DFT-r2SCAN gives a Ga atom (bonded to 4 O; 2.53 Å from the defect) at an O vacancy (charge +2; the missing O was bonded to 2 Ga and 2 Zn; nearest metals Zn at 1.8 Å, Zn at 2.5 Å, Ga at 2.5 Å, Ga at 2.6 Å and Zn at 3.5 Å) in low-density a-InGaZnO₄ model with ρ = 5.24 g·cm⁻³ (remark: not checked against measurements; a learned potential made the glass; includes a lasting rearrangement of the glass; without the cell's charged background, about 0.2 eV higher per unit of positive charge; with the core hole its sign may differ) an initial-state Ga 1s binding-energy shift (relative to its element's mean in the defect-free film) of -0.01 eV and an initial-state Ga 1s binding-energy shift (relative to the same atom without the defect) of 0.00 eV.